{"formula": "ordered In0.5Al0.5P", "sg": "No. 115", "case": "Pt_In", "xc": "r2SCAN", "minimum Pt–P interatomic distance in charge state -2 [Å]": 2.35, "magnitude of the Pt displacement from its lattice site for defect charge -2 [Å]": 0.03}